Calculated properties

NiPSc (Pnma, No. 62) by DFT (PBEsol) => enthalpy of formation -1.30 eV/atom
Al2N6NbW3 (R3, No. 146) by r2SCAN+SOC => enthalpy of formation -0.66 eV/atom
GeInSbTe4 (R3m, No. 160) by SevenNet-0 (machine-learned potential) (remark: doubtful: it includes the strain energy of another functional's geometry) => enthalpy of formation -0.21 eV/atom
alpha-lithium azide(010) surface, 9.9 Å thin film by optB86b-vdW => electron affinity χ 2.04 eV
HfZr3Pd4Ge4 (Pm) by r2SCAN+D3(BJ)+SOC => mixing enthalpy with respect to Pnma ZrPdGe and Pnma HfPdGe -0.002 meV atom⁻¹
DyAgAu4 (I-4m2) by DFT (PBEsol) => density of states within about 0.4 eV of the Fermi energy 1.146 states/eV per atom, DOS spin polarization near EF -61.01 %, maximum spin magnetic moment on a single atom 4.617 μ_B
KAgInCl6 (C2), (100) surface, 3.5 Å film by DFT (PBEsol) => work function φ 6.10 eV
tetragonal yttrium disilicide(110) surface, 11.1 Å thin film by HISS => density of states within about 0.2 eV of the Fermi energy 0.356 states/eV per atom